| compound | symmetry | functional | remark | result |
|---|---|---|---|---|
| SnSi2O6 | C2/c | DFT-HSE06 | - | computed smallest direct band-gap energy E$_{g}$,dir 5.33 eV; computed SOC-corrected band gap 5.26 eV; computed smallest same-k valence-to-conduction gap with SOC 5.33 eV |
| NaNd2OsO6 | P21/c | DFT-HSE06 | 4f levels left out | computed smallest direct band-gap energy E$_{g}$,dir 2.76 eV |
| KGaSi3O8 | P-1 | DFT-HSE06 | - | computed smallest direct band-gap energy E$_{g}$,dir 6.56 eV; computed SOC-corrected band gap 6.52 eV |
| MgH$_{6}$S$_{4}$O$_{16}$ | P2$_{1}$/c, #14 | DFT-HSE06 | - | computed smallest direct band-gap energy E$_{g}$,dir 8.30 eV; computed SOC-corrected band gap 8.30 eV |
| Fr$_{2}$PoCl$_{6}$ | Fm$\bar{3}$m, #225 | DFT-HSE06 | - | computed smallest direct band-gap energy E$_{g}$,dir 4.30 eV; computed SOC-corrected band gap 2.97 eV; computed smallest same-k valence-to-conduction gap with SOC 3.29 eV |
| UAgLiCl$_{6}$ | P$\bar{3}$1c, #163 | DFT-HSE06 | - | computed smallest direct band-gap energy E$_{g}$,dir 3.09 eV |
| C$_{28}$H$_{26}$Cl$_{6}$N$_{4}$Pt | P$\bar{1}$, #2 | DFT-HSE06 | - | computed smallest direct band-gap energy E$_{g}$,dir 3.21 eV; computed SOC-corrected band gap 3.23 eV; computed smallest same-k valence-to-conduction gap with SOC 3.23 eV |
| C$_{6}$H$_{8}$Li$_{2}$O$_{4}$ | P$\bar{1}$, #2 | r²SCAN+rVV10 | - | computed smallest direct band-gap energy E$_{g}$,dir 5.44 eV |
| CaMnFeAs2 | I-4m2 | DFT-HSE06 | - | computed smallest direct band-gap energy E$_{g}$,dir 0.56 eV |
| EuCs$_{2}$Br$_{4}$ | I4/mmm, #139 | DFT-HSE06 | - | computed smallest direct band-gap energy E$_{g}$,dir 2.98 eV |
| Ta$_{2}$MnMg$_{2}$O$_{8}$ | C2/c, #15 | DFT-HSE06 | - | computed smallest direct band-gap energy E$_{g}$,dir 4.44 eV; computed SOC-corrected band gap 4.38 eV |
| UY$_{2}$K$_{3}$Se$_{6}$ | C2/m, #12 | r²SCAN+rVV10 | - | computed smallest direct band-gap energy E$_{g}$,dir 0.32 eV; computed SOC-corrected band gap 0.12 eV |